Simulation summary

RuNb₄Ta₄ (space group I4/mmm, no. 139)
functional: r2SCAN meta-GGA
magnetic moment: 0.00 μ_B/atom

Nb₇RuBa₈O₂₈ (space group P1, no. 1)
functional: r2SCAN meta-GGA
volume: 19.1 Å³/atom

Ta2Pd5Pt5 (space group C2/m)
functional: r2SCAN meta-GGA
bulk modulus B_0: 235 GPa

SnCdTl₂Te₄ (space group I-42m, no. 121), (1 1 0) face
functional: r²SCAN+rVV10
surface energy: 0.31 J m⁻²